crystal & symmetry & case & functional & result \\
\hline
NbMoS$_{2}$Se$_{2}$ & P3m1, trigonal & under biaxial strain of -2.4% in the (0001) plane & PBE+D3(BJ) & lattice parameter a 3.208 Å; lattice constant c 12.42 Å; ρ 6.167 g/cm^3; mean nearest-neighbour distance 2.460 Å; shortest Se–X distance (X in the first shell) 2.525 Å; longest Se bond length in the first coordination shell 2.572 Å \\
Nb$_{2}$W$_{2}$Mo & C2/m, monoclinic & under biaxial strain of -2% in the (001) plane & LDA & lattice parameter a 12.80 Å; lattice constant b 4.398 Å; lattice constant c 2.821 Å; ρ 13.71 g/cm^3; mean nearest-neighbour distance 2.658 Å; shortest Mo–X distance (X in the first shell) 2.673 Å \\